Calculated properties

Compound; Symmetry; Method; Result
Rb-Pb-Bi compound RbPbBi; Imm2; r²SCAN+rVV10; "average Bader charge of Rb 0.72 e; average Bader charge of Pb -0.15 e; average Bader charge of Bi -0.57 e"
RbPaGeO5; C2/c; r²SCAN shifted to the HSE06 gap; "photon energy at which the direct absorption coefficient reaches 1 μm⁻¹ 5.59 eV; calculated blueshift of the absorption onset from the bandgap 0.37 eV; photon energy at which the direct absorption coefficient reaches 10 μm⁻¹ 5.90 eV; direct absorption coefficient at 589 nm 0.00 per μm; ideal solar cell efficiency η (thickness L = 0.5 μm, direct absorption) 0.0 %"
Sc-In-Ga compound Sc5InGa2; I4/mcm; r²SCAN; "C11 144 GPa; C12 34.4 GPa; C13 52.3 GPa; C33 95.0 GPa; C44 61.7 GPa; C66 56.2 GPa"
NaSr2SbBr8; P2/m; HSE06; calculated electronic band gap 3.32 eV
strontium aluminum vanadium oxide Sr3Al2VO9; P-3m1; r²SCAN; "principal component of the electric field gradient at the aluminum site 0.06 ×10²¹ V/m²; asymmetry parameter η of the Al EFG tensor 0.00; size of the Al NMR quadrupolar coupling CQ 0.211 MHz; position of the highest-frequency peak in the aluminum NQR spectrum 0.063 MHz; principal component of the electric field gradient at the vanadium site 0.08 ×10²¹ V/m²; asymmetry parameter η of the V EFG tensor 0.00"
Sc-Zr-Ni compound Sc3ZrNi2; Pmc2_1; r²SCAN; ρλ figure of merit along the worst transport axis 24.5 ×10⁻¹⁶ Ω m²
Na6Si2Se7; C2/c; r²SCAN+rVV10; "principal component of the electric field gradient at the silicon site 1.75 ×10²¹ V/m²; asymmetry parameter η of the Si EFG tensor 0.31"
Sr-Mg-Ga compound Sr2MgGa7; P-4m2; r²SCAN; "shortest Ga–Ga distance 2.52 angstrom; nearest-neighbour bond length d(Mg–Ga) 2.70 angstrom; nearest-neighbour bond length d(Sr–Ga) 3.34 angstrom"